First-principles data

With r²SCAN+rVV10, we obtain for C18H28Cl4N4O10S2Zn (P-1) a single-crystal elastic constant C11 of 24.8 GPa, a single-crystal elastic constant C12 of 13.9 GPa, a single-crystal elastic constant C13 of 10.5 GPa, a single-crystal elastic constant C22 of 20.0 GPa, a single-crystal elastic constant C23 of 15.0 GPa and a single-crystal elastic constant C33 of 24.9 GPa.
Calculations on CsLi2(SH)3 (P21/m) with r2SCAN yield a single-crystal elastic constant C44 of 7.9 GPa, a single-crystal elastic constant C55 of 7.9 GPa, a single-crystal elastic constant C66 of 7.2 GPa, a single-crystal elastic constant C15 of 1.4 GPa, a single-crystal elastic constant C25 of 2.5 GPa and a single-crystal elastic constant C35 of 1.3 GPa.
Calculations on PPtRu (No. 62) with r2SCAN yield a single-crystal elastic constant C44 of 65.6 GPa, a single-crystal elastic constant C55 of 44.4 GPa and a single-crystal elastic constant C66 of 173 GPa.
Calculations on InSY<sub>2</sub> (No. 166) with r²SCAN+rVV10 yield a single-crystal elastic constant C11 of 126 GPa, a single-crystal elastic constant C12 of 31.5 GPa, a single-crystal elastic constant C13 of 62.6 GPa, a single-crystal elastic constant C33 of 114 GPa, a single-crystal elastic constant C44 of 60.8 GPa and a single-crystal elastic constant C14 of 30.6 GPa.
Calculations on C16H10Br2F4N6O2 (P-1) with r²SCAN+rVV10 yield a single-crystal elastic constant C24 of 3.5 GPa, a single-crystal elastic constant C25 of -0.7 GPa, a single-crystal elastic constant C26 of -3.3 GPa, a single-crystal elastic constant C34 of 1.4 GPa, a single-crystal elastic constant C35 of -9.1 GPa and a single-crystal elastic constant C36 of 0.3 GPa.
Calculations on Hf4InAl (C2/m) with r2SCAN yield a single-crystal elastic constant C46 of -8.6 GPa.
Calculations on Ag<sub>5</sub>Ba<sub>2</sub>LaS<sub>6</sub> (No. 12) with r2SCAN yield a single-crystal elastic constant C44 of 16.0 GPa, a single-crystal elastic constant C55 of 22.0 GPa, a single-crystal elastic constant C66 of 28.6 GPa, a single-crystal elastic constant C15 of 7.6 GPa, a single-crystal elastic constant C25 of -1.9 GPa and a single-crystal elastic constant C35 of 11.9 GPa.
With r²SCAN+rVV10, we obtain for C<sub>10</sub>H<sub>16</sub>Li<sub>4</sub>N<sub>2</sub>O<sub>10</sub> (No. 2) a single-crystal elastic constant C24 of -1.8 GPa, a single-crystal elastic constant C25 of -2.6 GPa, a single-crystal elastic constant C26 of -15.0 GPa, a single-crystal elastic constant C34 of -0.7 GPa, a single-crystal elastic constant C35 of -4.5 GPa and a single-crystal elastic constant C36 of -7.6 GPa.
With r2SCAN, we obtain for NaPPdS<sub>4</sub> (No. 140) a single-crystal elastic constant C11 of 23.6 GPa, a single-crystal elastic constant C12 of 14.0 GPa, a single-crystal elastic constant C13 of 9.9 GPa, a single-crystal elastic constant C33 of 142 GPa, a single-crystal elastic constant C44 of 10.4 GPa and a single-crystal elastic constant C66 of 12.1 GPa.
Calculations on AgCa<sub>2</sub>Ga<sub>2</sub> (No. 12) with r2SCAN yield a single-crystal elastic constant C44 of 28.0 GPa, a single-crystal elastic constant C55 of 20.7 GPa, a single-crystal elastic constant C66 of 28.6 GPa, a single-crystal elastic constant C15 of 0.5 GPa, a single-crystal elastic constant C25 of 4.5 GPa and a single-crystal elastic constant C35 of 0.1 GPa.
Calculations on MgAgAs-type AuErSn with r2SCAN yield a single-crystal elastic constant C11 of 149 GPa, a single-crystal elastic constant C12 of 66.0 GPa and a single-crystal elastic constant C44 of 54.6 GPa.
Calculations on Cu<sub>3</sub>MnO<sub>12</sub>Se<sub>4</sub> (No. 2) with r²SCAN+U yield a single-crystal elastic constant C24 of 1.2 GPa, a single-crystal elastic constant C25 of 2.1 GPa, a single-crystal elastic constant C26 of 6.0 GPa, a single-crystal elastic constant C34 of -1.0 GPa, a single-crystal elastic constant C35 of 5.4 GPa and a single-crystal elastic constant C36 of -0.5 GPa.
Calculations on ordered Sr<sub>2</sub>FeW<sub>0.2</sub>Mo<sub>0.8</sub>O<sub>6</sub> (No. 2) with r²SCAN+U yield a single-crystal elastic constant C45 of -5.1 GPa, a single-crystal elastic constant C46 of -2.8 GPa and a single-crystal elastic constant C56 of -2.5 GPa.
Calculations on NbSiTi (No. 62) with r2SCAN yield a single-crystal elastic constant C44 of 98.6 GPa, a single-crystal elastic constant C55 of 63.6 GPa and a single-crystal elastic constant C66 of 110 GPa.
Calculations on ClMnO<sub>3</sub>Sr<sub>2</sub> (No. 129) with r²SCAN+U yield a single-crystal elastic constant C11 of 149 GPa, a single-crystal elastic constant C12 of 70.9 GPa, a single-crystal elastic constant C13 of 42.1 GPa, a single-crystal elastic constant C33 of 67.4 GPa, a single-crystal elastic constant C44 of 44.6 GPa and a single-crystal elastic constant C66 of 80.8 GPa.
With r²SCAN+rVV10, we obtain for P<sub>2</sub>S<sub>6</sub>V (No. 1) a single-crystal elastic constant C45 of -0.2 GPa, a single-crystal elastic constant C46 of -2.7 GPa and a single-crystal elastic constant C56 of -0.1 GPa.
With r2SCAN, we obtain for ordered Hf<sub>0.5</sub>Ti<sub>0.5</sub>O<sub>2</sub> (No. 18) a single-crystal elastic constant C11 of 318 GPa, a single-crystal elastic constant C12 of 179 GPa, a single-crystal elastic constant C13 of 185 GPa, a single-crystal elastic constant C22 of 354 GPa, a single-crystal elastic constant C23 of 132 GPa and a single-crystal elastic constant C33 of 312 GPa.
Calculations on Bi<sub>3</sub>SbTe<sub>4</sub>Y<sub>8</sub> (No. 166) with r²SCAN+rVV10 yield a single-crystal elastic constant C11 of 112 GPa, a single-crystal elastic constant C12 of 33.1 GPa, a single-crystal elastic constant C13 of 48.7 GPa, a single-crystal elastic constant C33 of 93.5 GPa, a single-crystal elastic constant C44 of 55.3 GPa and a single-crystal elastic constant C14 of -22.8 GPa.
With r2SCAN, we obtain for CuGaMnZn (No. 47) a single-crystal elastic constant C44 of 77.5 GPa, a single-crystal elastic constant C55 of 76.3 GPa and a single-crystal elastic constant C66 of 78.1 GPa.
Calculations on Sr3GaAlSi2 (Imm2) with r2SCAN yield a single-crystal elastic constant C11 of 121 GPa, a single-crystal elastic constant C12 of 17.1 GPa, a single-crystal elastic constant C13 of 21.9 GPa, a single-crystal elastic constant C22 of 82.8 GPa, a single-crystal elastic constant C23 of 24.0 GPa and a single-crystal elastic constant C33 of 93.9 GPa.
With r²SCAN+rVV10, we obtain for PaOBr3 (C2/m) a single-crystal elastic constant C46 of 2.2 GPa.
With r2SCAN, we obtain for Al<sub>3</sub>Hf<sub>2</sub>NiRh<sub>2</sub>Zr (No. 38) a single-crystal elastic constant C44 of 70.4 GPa, a single-crystal elastic constant C55 of 98.8 GPa and a single-crystal elastic constant C66 of 94.1 GPa.
With r2SCAN, we obtain for AlBiMg<sub>14</sub> (No. 38) a single-crystal elastic constant C11 of 74.5 GPa, a single-crystal elastic constant C12 of 25.2 GPa, a single-crystal elastic constant C13 of 25.8 GPa, a single-crystal elastic constant C22 of 68.4 GPa, a single-crystal elastic constant C23 of 30.3 GPa and a single-crystal elastic constant C33 of 69.4 GPa.
Calculations on BaCaNi (P21/m) with r²SCAN+rVV10 (remark: elastically unstable) yield a single-crystal elastic constant C44 of -0.9 GPa, a single-crystal elastic constant C55 of 11.0 GPa, a single-crystal elastic constant C66 of 17.9 GPa, a single-crystal elastic constant C15 of -2.0 GPa, a single-crystal elastic constant C25 of 1.9 GPa and a single-crystal elastic constant C35 of -1.0 GPa.
With r²SCAN+U, we obtain for CaFeLaO<sub>6</sub>Sn (No. 7) a single-crystal elastic constant C44 of 97.2 GPa, a single-crystal elastic constant C55 of 83.9 GPa, a single-crystal elastic constant C66 of 75.5 GPa, a single-crystal elastic constant C15 of 1.9 GPa, a single-crystal elastic constant C25 of 3.1 GPa and a single-crystal elastic constant C35 of -4.2 GPa.
With r2SCAN, we obtain for CrGe (chromium monogermanide) (No. 198) a single-crystal elastic constant C11 of 175 GPa, a single-crystal elastic constant C12 of 24.5 GPa and a single-crystal elastic constant C44 of 67.6 GPa.
With r2SCAN, we obtain for Si<sub>4</sub>Y<sub>3</sub> (No. 63) a single-crystal elastic constant C11 of 140 GPa, a single-crystal elastic constant C12 of 50.5 GPa, a single-crystal elastic constant C13 of 46.7 GPa, a single-crystal elastic constant C22 of 178 GPa, a single-crystal elastic constant C23 of 33.1 GPa and a single-crystal elastic constant C33 of 140 GPa.
Calculations on C-type terbium sesquioxide with r2SCAN yield a single-crystal elastic constant C11 of 224 GPa, a single-crystal elastic constant C12 of 117 GPa and a single-crystal elastic constant C44 of 73.9 GPa.
Calculations on F<sub>13</sub>Hf<sub>2</sub>Na<sub>5</sub> (No. 12) with r2SCAN yield a single-crystal elastic constant C11 of 85.2 GPa, a single-crystal elastic constant C12 of 28.3 GPa, a single-crystal elastic constant C13 of 37.3 GPa, a single-crystal elastic constant C22 of 102 GPa, a single-crystal elastic constant C23 of 26.5 GPa and a single-crystal elastic constant C33 of 100 GPa.
Calculations on Mn<sub>5</sub>Si (No. 38) with r2SCAN yield a single-crystal elastic constant C44 of 95.9 GPa, a single-crystal elastic constant C55 of 98.1 GPa and a single-crystal elastic constant C66 of 108 GPa.
With r2SCAN, we obtain for Ba3RhPd (P21/m) a single-crystal elastic constant C46 of 1.2 GPa.
Calculations on Hf<sub>2</sub>LaSn (No. 63) with r2SCAN yield a single-crystal elastic constant C11 of 115 GPa, a single-crystal elastic constant C12 of 46.0 GPa, a single-crystal elastic constant C13 of 62.5 GPa, a single-crystal elastic constant C22 of 130 GPa, a single-crystal elastic constant C23 of 45.5 GPa and a single-crystal elastic constant C33 of 114 GPa.